Calculated properties

* YZr<sub>5</sub>N<sub>4</sub> (C2/m, #12): r²SCANh E<sub>form</sub> -1.55 eV per atom
* BiGa<sub>3</sub>Nb<sub>12</sub>O<sub>36</sub> (Cm, #8): r²SCANh volume 12.4 Å3/atom